First-principles data

* WF₆ on free-standing graphene, not dissociated, surface concentration 0.77E14 cm-2: rev-vdW-DF2//r2SCAN+rVV10 (remark: not checked against measurements) adsorption energy (negative if bound) -0.31 eV
* CH₃C(ads) → CH₃(ads) + C(ads) on mixed-terminated (Co/Si) CoSi(100): rev-vdW-DF2 (remark: this method missed its lab check) activation barrier relative to the adsorbed reactant 2.12 eV
* calcium-doped wurtzite ZnO (4.17% of cation sites), 0 GPa, one Zn₄₆Ca₂O₄₈ quasirandom supercell, spatially uniform +P to −P switching through P6_3/mmc: LDA (remark: the same calculation in r2SCAN+rVV10 missed its lab check; real films switch at far lower fields) intrinsic Ec from the steepest slope of the path (forward) 18.7 MV/cm, intrinsic coercive field from the maximum slope of the switching path, backward 18.8 MV/cm
* AlSb (aluminium antimonide) (F4̄3m), aluminum vacancies, charge state -3, free-carrier scattering neglected, defect concentration 1 × 10²⁰ cm⁻³, T = 300 K, RTA: PBEsol (partly with r2SCAN force constants) + T-matrix and Boltzmann transport (remark: the same calculation in r2SCAN missed its lab check on dopants that give free carriers; the defect's scattering is probably a little low; the change in the bonds probably reaches beyond the atoms calculated; from a small supercell, whose images affect the defect strongly; a lower structure may have been missed; this charge state may not be the stable one) 50% accumulation frequency of the lattice thermal conductivity 0.84 THz, MFP at the 50% point of the phonon thermal conductivity accumulation function 530 nm
* a-InZnO (In:Zn = 1:5), Zn atom (bonded to 5 O; to 4 O without the defect; 3.67 Å from the defect) at an O vacancy (charge +2; the missing O was bonded to 4 Zn; nearest metals Zn at 2.1 Å, Zn at 2.5 Å, Zn at 2.6 Å, Zn at 2.7 Å and Zn at 3.7 Å): HSE06 on r2SCAN geometries (remark: such values missed their lab check; a learned potential made the glass; includes a lasting rearrangement of the glass) zinc-67 quadrupolar coupling C_Q -14.5 MHz
* AlMe2(OiPr) adsorbed on Si(100)-(2×1), with one F on each dimer atom, coverage 0.85 per nm², reacted: AlC5H13OF (with F from the surface, on Si): RPBE-D3//r2SCAN+rVV10 (remark: not checked against measurements; counts from the monomer, though the vapour can be largely dimers; other products may be lower) adsorption energy with surface reaction, referenced to the gas-phase molecule (exothermic negative) -1.45 eV
* a-HfO₂ (6.7 OH/nm²), reaction O-[C3H9Si]* + MoCl5 → O-MoCl4* + [C3H9Si]Cl at a full inhibitor layer of (dimethylamino)trimethylsilane (bound by SiMe3(NMe2) + H* → SiC3H9* + C2H7N; 2.5 per nm²), less one molecule per cell,, A = 1.19 nm² per cell: r2SCAN+rVV10 (remark: one patch of a glass that a learned potential made; other bonds change too) reacting Si–Cl bond distance at the saddle point 2.41 Å, reacting Mo–O bond distance at the saddle point 1.77 Å, reacting Si–O bond distance at the saddle point 2.09 Å, reacting Mo–Cl bond distance at the saddle point 2.56 Å
* a-Si₃N₄ with 4.3 NH₂/nm² and 4.3 NH/nm², reaction N-H* + MoOF4 → N-MoOF3* + HF at a full inhibitor layer of acetylacetone (enol) (bound by Hacac + NH2* → C5H7O2* + NH3; 3.4 per nm²), A = 1.16 nm² per cell: r2SCAN+rVV10 (remark: not checked against measurements; its edge-sharing tetrahedra may be unusually reactive; one patch of a glass that a learned potential made; the slab has a lower form) energy of the adsorbed products relative to the separated reactants 0.33 eV, ΔE, separated reactants → separated products 0.71 eV
* Nb₃Al (triniobium aluminide) (Pm3̄n), N interstitial: r2SCAN + defect scattering theory (remark: not checked against measurements; the lattice has imaginary phonons in one or more functionals; may not be converged with the cell's size; may depend on the cell's size) dilute-limit defect resistivity per at.% 55.5 μΩ cm per at.%
* gas-phase reaction GeCl3(StBu) → GeCl3 + StBu: a collision-limit estimate on PBE0-D3(BJ) (remark: not checked against measurements) log10(k∞,max/s⁻¹) at 200 °C -12.8, log10(k∞,max/s⁻¹) at 300 °C -7.1, log10(k∞,max/s⁻¹) at 400 °C -3.1
* rutile SnO2 (P42/mnm), Al on Sn's site, charge +1, spin 1, about C1 symmetry, nucleus: Sn with 6 O at 2.06 to 2.11 Å, 3.64 Å from the atom with the most spin, mean of 2 alike: PBEsol on HSE06 geometries (remark: not a gapped ground state in this method; the isotropic part lacks core polarization) isotropic ¹¹⁹Sn hyperfine coupling constant A_iso 24.9 MHz, anisotropic ¹¹⁹Sn hyperfine coupling constant b (A∥ = a + 2b) 0.30 MHz
* the reaction CH3CHC* → CH2CHC* + H* on Ni(111): rev-vdW-DF2 dTS(C-H), breaking bond 1.55 Å, TS imaginary mode frequency with a frozen slab (absolute value) 993 cm^-1, net QTAIM charge on the adsorbate in the transition state -0.51 e, zero-point energy correction to the forward activation energy -0.17 eV
* the reaction SiHBr3* → SiBr3* + H* on Si-terminated tetragonal WSi2(112): harmonic transition-state theory on r2SCAN+rVV10//rev-vdW-DF2 (remark: the same calculation in rev-vdW-DF2 missed its lab check on barriers) base-10 logarithm of the forward reaction rate constant in s⁻¹ at 200 °C 8.3, base-10 logarithm of the forward reaction rate constant in s⁻¹ at 300 °C 9.0, base-10 logarithm of the forward reaction rate constant in s⁻¹ at 400 °C 9.5, base-10 logarithm of the per-site reverse rate constant in s⁻¹ at 300 °C and unit coverages -4.5, log10 of the reactive sticking probability at 300 °C -3.6
* amorphous In-Ga-Zn oxide (In:Ga:Zn = 3:1:2), O atom (bonded to 3 In; 3.31 Å from the defect) at interstitial H (charge -1; as a hydroxyl; nearest metals Ga at 2.5 Å, In at 2.8 Å, Zn at 2.8 Å, Zn at 3.2 Å and Ga at 3.3 Å): r2SCAN (remark: such values missed their lab check; a learned potential made the glass; it may ionize in a larger cell; metals trap two of the electrons, and in HSE06 such forms are almost never as stable as charge +1) ¹⁷O C_Q 4.29 MHz, EFG asymmetry parameter η 0.35
* reactant complex of the gas-phase oxidative addition Mo(CH2CHCH2)Cp(CO) + NH3 → MoH(CH2CHCH2)(NH2)Cp(CO), singlet spin state: PW6B95-D3(BJ)//ωB97X-D3(BJ) (remark: not checked against measurements) enthalpy change from the free reactants at 298 K -112.4 kJ mol⁻¹
* CrB-type HfAl: r2SCAN with spin–orbit coupling + Boltzmann transport (remark: the same calculation in r2SCAN missed its lab check) phonon-limited electrical resistivity along a at 673 K 33.6 uOhm cm, ρph along the b axis at 673 K 97.7 uOhm cm, electron-phonon resistivity at 673 K along [001] 84.8 uOhm cm, ρph,avg at 673 K (average over directions) 57.9 uOhm cm
* gas-phase dissociative electron attachment e⁻ + IrMe(CO)4 → IrMe(CO)3⁻ + CO: PBE0-D3(BJ)//ωB97X-D3(BJ) (remark: not checked against measurements) thermochemical threshold at 0 K -0.32 eV
* Hf3Ge2 (P4/mbm), r2SCAN structure: r2SCAN specific Sharvin conductance, (001) plane 0.515 ×10¹⁵ S/m², specific Sharvin conductance, (100) plane 0.431 ×10¹⁵ S/m², specific Sharvin conductance, (110) plane 0.407 ×10¹⁵ S/m², specific Sharvin conductance, (101) plane 0.513 ×10¹⁵ S/m², specific Sharvin conductance, (111) plane 0.500 ×10¹⁵ S/m²
* AgO (argentic oxide) (P4₂/mmc): RPBE + Boltzmann transport with electron-phonon scattering (remark: the same calculation in r2SCAN missed its lab check) phonon-limited electrical resistivity along a at 295 K 109 uOhm cm, electron-phonon resistivity at 295 K along [001] 63.4 uOhm cm, phonon-limited ρ (295 K, from direction-averaged σ) 88.0 uOhm cm, λ_mfp at 295 K, from ρλ/ρe-ph 2.12 nm
* InGaZnO₄ (amorphous, bare surface), surface Ga atom (bonded to 4 O; 2.5 Å below the surface's top heavy atom): HSE06 ΔSCF on r2SCAN+rVV10 geometries (remark: its lab check passed, but had no case like this; one small patch, and a learned potential made the glass) Ga 2p3/2 BE shift from the substrate signal -0.35 eV
* amorphous WO3 with 4.1 OH per nm² (a model of tungsten's native oxide), reaction O-H* + MoO2(acac)2 → O-MoO(OH)(acac)2* (MoO2(acac)2 = bis(acetylacetonato)dioxomolybdenum), 1.46 nm² cell: HSE06-D3(BJ)//r2SCAN+rVV10 (remark: not checked against measurements; one patch of a glass that a learned potential made) energy of the adsorbed products relative to the separated reactants -0.76 eV
* SiH₄* on W(110): detailed balance with unit sticking on optB88-vdW//rev-vdW-DF2 (remark: the same calculation in rev-vdW-DF2 missed its lab check on binding energies) desorption rate constant at 200 °C, log10(k/s⁻¹) -10.0, desorption rate constant at 300 °C, log10(k/s⁻¹) -5.5, desorption rate constant at 400 °C, log10(k/s⁻¹) -2.3
* the reaction MoOCl4* → MoCl4* + O* on Si-terminated tetragonal MoSi2(112) precovered with 19.4 Mo per nm², 1.24 nm² cell: rev-vdW-DF2 (remark: this method missed its lab check on clean surfaces' barriers; the surface itself rearranges; the layer rearranges into a lower form than its reference; an adsorbed state may be short-lived; it may split as it lands; the barrier may be far too high, as the path may not begin at the reactant's lowest pose; only an estimate, as no saddle converged) activation barrier relative to the adsorbed reactant 0.38 eV
* gas-phase dissociation Ga(MeCp)Me2 → GaMe2 + MeCp: ωB97M-V//ωB97X-D3(BJ) (remark: not checked against measurements) BDE at 0 K 2.86 eV
* the gas-phase reaction La(tBu)3 → LaH(tBu)2 + Me2C=CH2: PBE0-D3(BJ) modulus of the imaginary harmonic frequency of the transition structure 355 cm^-1, dTS(C-H), breaking bond 1.968 Å, dTS(La-C), breaking bond 2.663 Å, transition-state La-H bond length (bond being formed) 2.149 Å
* Nd:Hf₀.₅Zr₀.₅O₂ in the antipolar Pbca phase, 12.5 cation% Nd, with compensating V_O on 3.12% of O sites, zero pressure, one Hf₁₄Zr₁₄Nd₄O₆₂ SQS: r2SCAN+rVV10 (remark: not checked against measurements) short lattice constant of the pseudocubic cell 5.087 Å, length of the middle pseudocubic axis 5.150 Å, longest pseudocubic axis 5.281 Å
* amorphous In-Ga-Zn oxide (In:Ga:Zn = 1:4:1), Zn atom (bonded to 4 O; 3.51 Å from the defect) at interstitial H (charge -1; as H on metal; nearest metals Ga at 1.6 Å, Ga at 2.5 Å, In at 2.7 Å, Ga at 2.9 Å and Ga at 3.4 Å): r2SCAN (remark: such values missed their lab check; a learned potential made the glass; usually not the lowest form at this charge) zinc-67 quadrupolar coupling C_Q -26.2 MHz, EFG asymmetry parameter η 0.85
* hydroxylated monoclinic ZrO₂(1̄11) slab carrying 4.5 bridging OH groups per square nanometer, band of the bend of OH bonded to two Zr (the 2nd highest in wavenumber of 4 such; one mode per cell) at the reacting site after the step O-H* + MoO2Cl2 → O-MoO2Cl* + HCl, in-plane cell area of 1.3 nm²: rev-vdW-DF2 (remark: not checked against measurements; the product may have lower forms) surface-normal component of the infrared intensity per cell 1.8 km/mol
* the reaction CH3C(O)O* + O* → CH2C(O)O* + OH* on Ir(111): RPBE//rev-vdW-DF2 ΔE‡ from the separately adsorbed reactants 1.94 eV
* TiN(001)/a-HfO₂/TiN(001) (+5.2 O/nm²), mean line of the regular N atoms inside the electrode in a stack: LAK ΔSCF on r2SCAN geometries (remark: one small model of the interface; the stack has a lower, rebuilt form) N 1s core-electron binding energy (CEBE) from the Fermi level, with one-line calibration to experiment 397.24 eV
* the gas-phase reaction Al(iBu)3 + H2O → Al(iBu)2(OH) + isobutane: ωB97M(2)//PBE0-D3(BJ) (remark: not checked against measurements) ΔH_298K for the reaction -145.5 kJ mol⁻¹
* gaseous TiF2(OH)2, name: difluorodihydroxotitanium: binary-encounter-Bethe (BEB) theory on Hartree-Fock orbitals with an ωB97M-V threshold (remark: not checked against measurements; Hartree-Fock's electronic state may differ from DFT's) Maxwell-averaged electron ionisation rate coefficient ⟨σv⟩ at Te = 2 eV 4e-17 m³/s, Maxwell-averaged electron ionisation rate coefficient ⟨σv⟩ at Te = 3 eV 5.2e-16 m³/s, Maxwell-averaged electron ionisation rate coefficient ⟨σv⟩ at Te = 5 eV 5.1e-15 m³/s, Maxwell-averaged electron ionisation rate coefficient ⟨σv⟩ at Te = 10 eV 3.7e-14 m³/s